Computed values

Within r2SCAN on HSE06 geometries, a N–Sc defect pair (NO–ScHf) in HfZrO₄ [Pc] (polar orthorhombic phase, Hf and Zr in alternate (001) planes, charge +1, spin 1/2, on the O site with 2 Hf and 1 Zr at a mean 2.11 Å, about C1 symmetry, nucleus: Zr with 6 O at 2.04 to 2.24 Å and 1 N at 2.21 Å, 2.21 Å from the atom with the most spin) is found to have a ⁹¹Zr nuclear quadrupole coupling constant (NQCC) of 24.9 MHz and a site spin magnetisation (Voronoi-cell integration) of -0.011 electrons.

Within BEEF-vdW on rev-vdW-DF2 geometries, an ordered monolayer of the thiol C6HF5S (R-SH → RS* + H*, R = pentafluorophenyl, H* on a surface anion) on bare rutile TiO2(110) (remark: not checked against measurements; sensitive to the slab's thickness; a small difference, which magnifies errors) is found to have a ΔE_rxn per additional molecule for a coverage change from 2.09 to 2.61 nm⁻² (exothermic if negative) of -0.2 eV.

Ge on Al's site next to Hf on Al's site in α-Al2O3 [R-3c] (charge -1, spin 1/2, about C3 symmetry, nucleus: O with 4 Al at 1.81 to 2.02 Å, 4.2 Å from the atom with the most spin, mean of 3 alike) was studied in PBEsol on HSE06 geometries (remark: the sign means little, as η is near 1), where its quadrupolar coupling constant χ of oxygen-17 equals 2.02 MHz.

the aqueous cleavage of the Zr-O bond of Zr(OH)3-OZr(OH)3 (a cluster model of ZrO2) by HF (4 further explicit waters, etchant at 1 mol/L, a path on which the metal first binds the new group) was studied in LC-ωPBE-D3(BJ)/SMD//B3LYP-D4 (remark: this method missed its lab check; the change with temperature is unreliable; the metal has fewer neighbors than in many solids, so may react far more easily than its film; the metal may hold too few waters; ωB97M-V's barriers on metals are below measured ones; forms with a further bridge, which can be much lower, were left out), where its log10(k_Eyring/s⁻¹) per bond at 80 °C with 1 mol/L etchant equals 5.0.

Sᵢ diffusion in NbAl₃ [I4/mmm] (along the fastest diffusion direction, nearly isotropic) was studied in RPBE + harmonic transition-state theory on rescaled r2SCAN geometries and vibrations (remark: not checked against measurements; most of the impurity would be trapped at vacancies, so a measured diffusivity would be lower; reaching this path from the most stable site may cost more), where its log₁₀[D(100 °C)/(m² s⁻¹)] equals -20.4, its log₁₀[D(400 °C)/(m² s⁻¹)] equals -13.9, its log₁₀[D(800 °C)/(m² s⁻¹)] equals -10.8, its diffusion activation energy Q (from the slope of the Arrhenius plot at 400 °C) equals 1.10 eV and its base-10 logarithm of the Arrhenius prefactor for diffusion in m²/s at 400 °C equals -5.7.

nitrogen substituting for oxygen in amorphous gallium zinc oxide with Ga:Zn = 1:1 (charge +1, as N bonded to an O, with O bonded to Zn at 1.99 Å, Ga at 2.12 Å, and N bonded to Ga at 1.91 Å, Ga at 1.94 Å, Ga at 1.94 Å) was studied in DFT (r2SCAN) (remark: a learned potential made the glass), where its d_O-N equals 1.515 Å, its highest harmonic frequency from a partial Hessian of the defect atoms only equals 818 1/cm, its Bader charge on that O atom equals -0.89 e and its Bader charge on that N atom equals -0.99 e.

2H-stacked MoTe₂ (P63/mmc) in which niobium substitutes for 2% of the molybdenum atoms (impurity density 2.6×10²⁰ cm⁻³) (layered bulk crystal, periodic neutral dopants, pristine r2SCAN+rVV10 cell, no SOC) was studied in LAK on r2SCAN+rVV10 geometries (remark: not checked against measurements), where its Fermi velocity relative to that of the undoped band, corrected for supercell zone folding equals 0.96, its Bloch spectral weight of the unfolded band at the Fermi level EF equals 80 %, its Nb band character at EF equals 4.0 % and its site-projected band weight at the Fermi surface (replaced atom, before doping) equals 1.4 %.

Within transition-state theory with Eckart tunneling on ωB97M-V//ωB97X-D3(BJ), the oxidative addition reaction CuI + CH₄ → CuH(CH₃)I in the gas phase (remark: this method missed its lab check on rates; needs a change of spin, so may be far slower; may be far slower at low pressure; a path in another spin may be far faster) is found to have a base-10 logarithm of the bimolecular rate constant in cm³ molecule⁻¹ s⁻¹ for the triplet path at 100 °C in the high-pressure limit of -61.4, a base-10 logarithm of the bimolecular rate constant in cm³ molecule⁻¹ s⁻¹ for the triplet path at 200 °C in the high-pressure limit of -50.7, a base-10 logarithm of the bimolecular rate constant in cm³ molecule⁻¹ s⁻¹ for the triplet path at 300 °C in the high-pressure limit of -43.6 and a base-10 logarithm of the bimolecular rate constant in cm³ molecule⁻¹ s⁻¹ for the triplet path at 400 °C in the high-pressure limit of -38.5.

Within r2SCAN-D4/SMD//B3LYP-D4, the aqueous cleavage of the Si-N bond of Si(NHSiH3)(NH2)2-NHSiH3 (a cluster model of silicon nitride) by water (helped by NH3) (3 further explicit waters, etchant at 1 mol/L, associative path) (remark: this method missed its lab check) is found to have a Gibbs free energy of the product complex relative to the separated reactants at 25 °C of -30.8 kJ mol⁻¹.

Within rev-vdW-DF2, an ordered monolayer of the carboxylic acid C7H5F9O2 (R-COOH → RCOO* + H*, R = 1H,1H,2H,2H-perfluorohexyl, H* on a surface anion) on bare monoclinic HfO2(001) (3.79 molecules per nm², 1 per cell) (remark: not checked against measurements; the surface may rebuild to a lower form; includes a rearrangement of the surface) is found to have a SAM formation energy per molecule vs the unfunctionalized surface and gas-phase precursor (negative if exothermic) of -2.80 eV and a ΔE_rxn per unit area (vs uncoated surface + gas, negative if exothermic) of -10.6 eV/nm².

An O atom (bonded to 2 Ga and 1 Zn; 2.91 Å from the defect) at interstitial H (charge -1; as H on metal; nearest metals Ga at 1.6 Å, Zn at 2.2 Å, Zn at 2.6 Å, Ga at 3.1 Å and Ga at 3.2 Å) in a-In–Ga–Zn–O with cation ratio In:Ga:Zn = 1:2:1 was studied in DFT (r2SCAN) (remark: such values missed their lab check; a learned potential made the glass; usually not the lowest form at this charge; includes a lasting rearrangement of the glass), where its nuclear quadrupole coupling constant C_Q of ¹⁷O equals 5.03 MHz and its electric field gradient asymmetry parameter equals 0.53.

a near-interface V_Al in a pseudomorphic Al₀.₅Ga₀.₅N/GaN(0001) heterostructure (6.0 Å from interface 2 into the Al₀.₅Ga₀.₅N facing the N-polar (0001̄) face of GaN, bonded to 4 N) was studied in hybrid DFT (HSE06) (remark: one site in one model; the defect moves or rebonds away from this site; not converged with the cell's size; this method missed its lab check), where its thermodynamic charge transition level ε(+3/0) referenced to the GaN valence band maximum equals 0.68 eV, its EC − Et (+3/0, GaN) equals 2.53 eV, its thermodynamic charge transition level ε(+3/0) referenced to the Al₀.₅Ga₀.₅N valence band maximum equals 1.14 eV and its EC − Et (+3/0, Al₀.₅Ga₀.₅N) equals 3.00 eV.